Computed values

DD-r2SCAN predicts that Tc incorporated on the Si sublattice (TcSi) in β-trisilicon tetranitride (net spin 0 μB at charge -1 and 1 μB at charge -2) (remark: a lower electronic state was found; such values missed their lab check) has a Franck–Condon relaxation energy in charge state -1 after a vertical transition from charge state -2 of 0.95 eV, a Huang–Rhys factor for lattice relaxation after the charge-state change -2 → -1, evaluated in charge state -1 of 22, an effective mode energy in charge state -1, one-dimensional -1/-2 configuration coordinate of 37 meV, a Franck–Condon relaxation energy in charge state -2 after a vertical transition from charge state -1 of 0.81 eV, a Huang–Rhys factor for lattice relaxation after the charge-state change -1 → -2, evaluated in charge state -2 of 19 and an effective mode energy in charge state -2, one-dimensional -1/-2 configuration coordinate of 35 meV.
DD-r2SCAN gives Zn on Al's site next to interstitial H in wurtzite AlN (P63mc) (net spin 1 μB at charge +1 and 0 μB at charge 0) (remark: such values missed their lab check) a Franck–Condon relaxation energy in charge state +1 after a vertical transition from charge state 0 of 0.56 eV, a Huang–Rhys factor for lattice relaxation after the charge-state change 0 → +1, evaluated in charge state +1 of 11, an effective mode energy in charge state +1, one-dimensional +1/0 configuration coordinate of 39 meV, a Franck–Condon relaxation energy in charge state 0 after a vertical transition from charge state +1 of 0.76 eV, a Huang–Rhys factor for lattice relaxation after the charge-state change +1 → 0, evaluated in charge state 0 of 13 and an effective mode energy in charge state 0, one-dimensional +1/0 configuration coordinate of 48 meV.
r2SCAN with HSE06 band edges gives a Si interstitial defect (Siᵢ) in Al₈SbAs₇ (F4̄3m) (an ordered alloy) (remark: a lower state may be missing; a charge may not be stable; unreliable, as a larger cell changes the relaxation energy greatly) a structural relaxation energy after a defect of charge +1 captures a hole of 0.21 eV and a mean phonon energy ħω for hole capture at q = +1 of 35 meV.
DD-r2SCAN predicts that As incorporated on the O sublattice (AsO) in α-aluminium oxide (net spin 0 μB at charge +5 and 1 μB at charge +4) (remark: it has rearranged away from the named sites; an unsure charge correction; such values missed their lab check) has a Franck–Condon relaxation energy in charge state +5 after a vertical transition from charge state +4 of 1.31 eV, a Huang–Rhys factor for lattice relaxation after the charge-state change +4 → +5, evaluated in charge state +5 of 20, an effective mode energy in charge state +5, one-dimensional +5/+4 configuration coordinate of 56 meV, a Franck–Condon relaxation energy in charge state +4 after a vertical transition from charge state +5 of 1.34 eV, a Huang–Rhys factor for lattice relaxation after the charge-state change +5 → +4, evaluated in charge state +4 of 20 and an effective mode energy in charge state +4, one-dimensional +5/+4 configuration coordinate of 58 meV.
r²SCAN gives Ta on Hf's site next to interstitial H in monoclinic HfO2 (P21/c) (net spin 1 μB at charge +1 and 0 μB at charge 0, in a metastable form at charge +1) (remark: one charge is never the lowest (negative U); such values missed their lab check) a Franck–Condon relaxation energy in charge state +1 after a vertical transition from charge state 0 of 1.82 eV.
r²SCAN predicts that Al incorporated on the Si sublattice complexed with a Si monovacancy (AlSi–VSi) in 4H-carborundum (on the hexagonal site of Si and the quasi-cubic site of Si, net spin 1 μB at charge 0 and 2 μB at charge -1, in a metastable form at charge 0) (remark: the same atoms are lower as another defect; may be a broken-symmetry spin state; the spin is unsure; the pair isn't bound at some charges; such values missed their lab check) has a Franck–Condon relaxation energy in charge state 0 after a vertical transition from charge state -1 of 0.16 eV, a Huang–Rhys factor for lattice relaxation after the charge-state change -1 → 0, evaluated in charge state 0 of 2.4, an effective mode energy in charge state 0, one-dimensional 0/-1 configuration coordinate of 43 meV, a Franck–Condon relaxation energy in charge state -1 after a vertical transition from charge state 0 of 0.18 eV, a Huang–Rhys factor for lattice relaxation after the charge-state change 0 → -1, evaluated in charge state -1 of 2.7 and an effective mode energy in charge state -1, one-dimensional 0/-1 configuration coordinate of 49 meV.
r²SCAN predicts that a B interstitial defect (Bᵢ) in α-quartz silicon(IV) oxide (P3₂21) (net spin 0 μB at charge -1 and 1 μB at charge -2, in a metastable form at charge -2) (remark: from an extrapolated curve; such values missed their lab check) has a Franck–Condon relaxation energy in charge state -2 after a vertical transition from charge state -1 of 1.24 eV and a Huang–Rhys factor for lattice relaxation after the charge-state change -1 → -2, evaluated in charge state -2 of 33.
r²SCAN gives F incorporated on the As sublattice (FAs) in cubic gallium monoarsenide (net spin 1 μB at charge +1 and 0 μB at charge 0) (remark: one charge is never the lowest (negative U); it has rearranged away from the named sites; from an extrapolated curve; such values missed their lab check) a Franck–Condon relaxation energy in charge state +1 after a vertical transition from charge state 0 of 0.62 eV.
HSE predicts that O incorporated on the N sublattice complexed with a N monovacancy (ON–VN) in wurtzite gallium mononitride (P6₃mc) (net spin 1 μB at charge +1 and 0 μB at charge 0) (remark: such values missed their lab check) has a Franck–Condon relaxation energy in charge state +1 after a vertical transition from charge state 0 of 0.77 eV, a Huang–Rhys factor for lattice relaxation after the charge-state change 0 → +1, evaluated in charge state +1 of 27, an effective mode energy in charge state +1, one-dimensional +1/0 configuration coordinate of 25 meV, a Franck–Condon relaxation energy in charge state 0 after a vertical transition from charge state +1 of 0.72 eV, a Huang–Rhys factor for lattice relaxation after the charge-state change +1 → 0, evaluated in charge state 0 of 23 and an effective mode energy in charge state 0, one-dimensional +1/0 configuration coordinate of 27 meV.
HSE predicts that Ag on Ga's site in CuAu-I ordered InGaAs2 (P-4m2) (net spin 1 μB at charge -1 and 0 μB at charge -2) (remark: such values missed their lab check) has a Franck–Condon relaxation energy in charge state -1 after a vertical transition from charge state -2 of 0.09 eV, a Huang–Rhys factor for lattice relaxation after the charge-state change -2 → -1, evaluated in charge state -1 of 7.0, an effective mode energy in charge state -1, one-dimensional -1/-2 configuration coordinate of 11 meV, a Franck–Condon relaxation energy in charge state -2 after a vertical transition from charge state -1 of 0.09 eV, a Huang–Rhys factor for lattice relaxation after the charge-state change -1 → -2, evaluated in charge state -2 of 7.3 and an effective mode energy in charge state -2, one-dimensional -1/-2 configuration coordinate of 11 meV.
HSE predicts that S incorporated on the O sublattice (SO) in HfZrO₄ (hafnium zirconate) (Pc) (on the O site with 1 Hf + 2 Zr neighbours at a mean 2.11 Å, net spin 0 μB at charge 0 and 1 μB at charge -1, in a metastable form at charge 0) (remark: such values missed their lab check) has a Franck–Condon relaxation energy in charge state 0 after a vertical transition from charge state -1 of 0.88 eV, a Huang–Rhys factor for lattice relaxation after the charge-state change -1 → 0, evaluated in charge state 0 of 20, an effective mode energy in charge state 0, one-dimensional 0/-1 configuration coordinate of 37 meV and an effective mode energy in charge state -1, one-dimensional 0/-1 configuration coordinate of 31 meV.
HSE gives a N-on-B antisite (NB) in cubic boron nitride (net spin 1 μB at charge +1 and 0 μB at charge 0) (remark: such values missed their lab check) a Franck–Condon relaxation energy in charge state +1 after a vertical transition from charge state 0 of 0.98 eV, a Huang–Rhys factor for lattice relaxation after the charge-state change 0 → +1, evaluated in charge state +1 of 10, an effective mode energy in charge state +1, one-dimensional +1/0 configuration coordinate of 92 meV, a Franck–Condon relaxation energy in charge state 0 after a vertical transition from charge state +1 of 0.94 eV, a Huang–Rhys factor for lattice relaxation after the charge-state change +1 → 0, evaluated in charge state 0 of 11 and an effective mode energy in charge state 0, one-dimensional +1/0 configuration coordinate of 78 meV.
HISS predicts that K incorporated on the Ga sublattice (KGa) in beta-gallia (on the Ga site with 6 O neighbours at a mean 2.00 Å, net spin 0 μB at charge 0 and 1 μB at charge -1) (remark: a lower electronic state was found; one charge is never the lowest (negative U); from an extrapolated curve; such values missed their lab check) has a Franck–Condon relaxation energy in charge state -1 after a vertical transition from charge state 0 of 4.95 eV.
HISS gives Bi incorporated on the Zn sublattice (BiZn) in wurtzite zinc monoxide (P6₃mc) (net spin 0 μB at charge +3 and 1 μB at charge +2) (remark: such values missed their lab check) a Franck–Condon relaxation energy in charge state +3 after a vertical transition from charge state +2 of 1.27 eV and a Franck–Condon relaxation energy in charge state +2 after a vertical transition from charge state +3 of 1.30 eV.
DD-r2SCAN predicts that vanadium incorporated on the Zr sublattice in baddeleyite (zirconium oxide) (net spin 0 μB at charge +1 and 1 μB at charge 0) (remark: such values missed their lab check) has a Franck–Condon relaxation energy in charge state +1 after a vertical transition from charge state 0 of 1.08 eV, a Huang–Rhys factor for lattice relaxation after the charge-state change 0 → +1, evaluated in charge state +1 of 23, an effective mode energy in charge state +1, one-dimensional +1/0 configuration coordinate of 41 meV, a Franck–Condon relaxation energy in charge state 0 after a vertical transition from charge state +1 of 1.29 eV, a Huang–Rhys factor for lattice relaxation after the charge-state change +1 → 0, evaluated in charge state 0 of 33 and an effective mode energy in charge state 0, one-dimensional +1/0 configuration coordinate of 34 meV.
r²SCAN gives Bi on Si's site next to Sb on Si's site in diamond cubic Si (Fd-3m) (net spin 0 μB at charge +2 and 1 μB at charge +1) (remark: the pair isn't bound at some charges; depends on the cell's size; such values missed their lab check) a Franck–Condon relaxation energy in charge state +2 after a vertical transition from charge state +1 of 0.02 eV, a Huang–Rhys factor for lattice relaxation after the charge-state change +1 → +2, evaluated in charge state +2 of 1.4, an effective mode energy in charge state +2, one-dimensional +2/+1 configuration coordinate of 17 meV, a Franck–Condon relaxation energy in charge state +1 after a vertical transition from charge state +2 of 0.02 eV, a Huang–Rhys factor for lattice relaxation after the charge-state change +2 → +1, evaluated in charge state +1 of 1.3 and an effective mode energy in charge state +1, one-dimensional +2/+1 configuration coordinate of 15 meV.